DFT results

compound & symmetry & functional & remark & formation energy [eV per atom] \\
\hline
Rh2Si & Pnma & r2SCAN+rVV10 & doubtful: it includes the strain energy of another functional's geometry & -0.74 \\
MnFeSn$_4$ & I422 & PET-OMat-S (machine-learned potential) & - & -0.02 \\
Hf$_3$VN$_4$ & Pm$\bar{3}$m & r2SCAN+D3(BJ) & not the ground state & -1.83 \\
Y4Se3STe2 & C2 & LAK & doubtful: it includes the strain energy of another functional's geometry & -1.97 \\
NiCu$_2$Al & R3m & r2SCAN & - & -0.09 \\
Au$_2$GaSb & I$\bar{4}$2d & optB86b-vdW & doubtful: it includes the strain energy of another functional's geometry & -0.02 \\
FePd6Au5 & Cmmm & HSE06 & doubtful: it includes the strain energy of another functional's geometry & -0.20 \\
Hf2Zr4CoIn2 & Amm2 & PET-OMat-S (machine-learned potential) & - & -0.24 \\
Ta$_4$Nb$_4$Co & I4/mmm & r2SCAN & - & 0.03 \\
Zr2Pd2Cu2GaAl & P-4m2 & PBEsol & - & -0.59 \\
La$_2$CoNiO$_5$ & P$\bar{1}$ & N12 & doubtful: it includes the strain energy of another functional's geometry & -2.19 \\
Ag$_2$GeTe$_3$ & Cmc2$_1$ & r2SCAN+D3(BJ)-ATM & - & -0.06 \\
Pd$_2$Cu$_3$Ga$_8$ & Cmmm & PET-OMat-S (machine-learned potential) & doubtful: it relaxed to a cell whose proportions differ from the given one's by over 8% & -0.23 \\
CaAuBiSe$_3$ & P2$_1$/m & PBEsol & - & -0.75 \\
Rh5Ni4 & I4/mmm & HSE06 & doubtful: it includes the strain energy of another functional's geometry & -0.08 \\
Ti5WZn2 & I4/mmm & HSE06 & doubtful: it includes the strain energy of another functional's geometry & -0.06 \\